compound & symmetry & system & theory & remark & result \\
\hline
neutral Se atom interacting with a neutral Hf atom in vacuum & - & lowest electronic state found, head-on collision, by centre-of-mass energy & scalar-relativistic LDA & not checked against measurements & classical turning point at 300 eV 0.900 Å; classical turning point at 1000 eV 0.669 Å; classical turning point at 3000 eV 0.4938 Å \\
neutral Ti atom interacting with a neutral Nb atom in vacuum & - & lowest electronic state found, spin-unrestricted & scalar-relativistic r2SCAN & - & 2M_S at R = 0.25 Å 3; 2M_S at R = 0.3 Å 3; 2M_S at R = 0.35 Å 5; 2M_S at R = 0.4 Å 5; 2M_S at R = 0.45 Å 1; 2M_S at R = 0.5 Å 1 \\
reaction Ir(MeCp)(chd)* → Ir(cyclo[CH2CHCHCHCHCH])(MeCp)* + H* on Ir(111) precovered with 5.0 O per nm² & - & 1.61 nm² cell, chd: 1,3-cyclohexadiene & RPBE//rev-vdW-DF2 & any barrier to entering the layer is left out & ETS relative to the gas-phase reactant 0.36 eV \\
F-terminated Si(100)-(2×1) (one F per dimer atom) & - & surface Si atom (bonded to 3 Si, and to O of the adsorbate; 1.4 Å below the adsorbate-free surface's top heavy atom) beside reacted AlMe2(OiPr) (turned into C5H13AlFO (with F from the slab, on Si)), coverage 0.85 per nm² & PBEsol ΔSCF on r2SCAN+rVV10 geometries & its lab check passed, but had no case like this; other products may be lower & EB(Si 2p3/2) (adsorbate-free surface E_vac = 0, calibrated to one experimental line) 106.69 eV; ΔEB(Si 2p3/2) relative to the substrate line 1.06 eV \\
monoclinic HfO₂ & P2₁/c, monoclinic & Li atom occupying a Hf lattice site, charge -2, spin 1/2, about C1 symmetry, nucleus: Hf with 7 O at 2.03 to 2.22 Å, 2.14 Å from the atom with the most spin & r2SCAN on HSE06 geometries & this charge is never the stable one & ∫(ρ↑ − ρ↓) dV over the atom's Voronoi cell -0.014 electrons \\
loss of one H atom from adsorbed HCOO to the Cu(111) surface, leaving CO₂* and H* & - & - & harmonic transition-state theory on r2SCAN+rVV10//rev-vdW-DF2 & the same calculation in rev-vdW-DF2 missed its lab check on barriers & log₁₀ of the forward rate constant kf (s⁻¹) at 200 °C 2.7; log₁₀ of the forward rate constant kf (s⁻¹) at 300 °C 4.6; log₁₀ of the forward rate constant kf (s⁻¹) at 400 °C 6.0; log10 of the reverse rate constant in s⁻¹ at 300 °C, per site at unit coverages 5.0 \\
gaseous tetracarbonylnickel (Ni(CO)4) & - & C atom (bonded to O and Ni; one of 4 alike), isolated molecule & r2SCAN on r2SCAN+rVV10 geometries & - & ground-state Bader charge of C 1.02 e; Bader charge on core-ionised C, counting the hole's positive charge 0.53 e \\
[Ru(C₃H₂O₄)(OH)(H₂O)₃]⁰(aq) & - & octahedral, doublet, ligand bound by 2 carboxyl O; ligand, in any protonation state: malonate & ωB97M-V/SMD//B3LYP-D4 with 12 explicit outer waters & - & total outer-water charge (IAO) 0.13 e \\
amorphous In-Zn-O with In:Zn = 1:3 & - & O atom (bonded to 2 In and 2 Zn; 3.79 Å from the defect) at interstitial H (charge +1; as a hydroxyl; nearest metals Zn at 2.2 Å, Zn at 2.3 Å, In at 2.7 Å, In at 2.8 Å and Zn at 2.9 Å) & DFT-r2SCAN & such values missed their lab check; a learned potential made the glass & electric quadrupole coupling constant C_Q of the O-17 nucleus 3.30 MHz; EFG tensor asymmetry 0.54 \\
Pt(111) with adsorbed CH₂C(CH)O & - & - & r2SCAN+rVV10//rev-vdW-DF2 & the same calculation in rev-vdW-DF2 missed its lab check & reaction energy to form it from the gases CH₄, H₂O and H₂ 3.67 eV \\
SiMe3(OMe) adsorbed on amorphous SiO2 with 4.1 F per nm² & - & coverage 0.69 per nm², intact & r2SCAN+rVV10 & one small patch, and a learned potential made the glass; the surface is metastable, as it has a lower form & closest-contact distance between adsorbate O and surface Si atoms not bonded to each other 2.95 Å; largest Si-O bond length change upon adsorption 0.021 Å; largest C-O bond length change upon adsorption 0.012 Å \\
(0001) surface of wurtzite CoO bearing 5.7 bridging OH groups per square nanometre, representing cobalt native oxide & - & full inhibitor layer of aniline (bound by aniline + OH* → C6H6N* + H2O), 1.40 nm² cell, 3.6 molecules per nm² & r2SCAN+rVV10 & - & slab HOMO energy vs. vacuum -4.07 eV; slab CBM vs. vacuum -3.14 eV \\